Simulation summary

compound & symmetry & method & average volume per atom [Å^3/atom] \\
\hline
C₄CrNb₂Zr & C2/m, no. 12 & MACE-MPA-0 (machine-learned potential) & 11.2 \\
Pb2CaNAs & P4/mmm & BEEF-vdW & 24.6 \\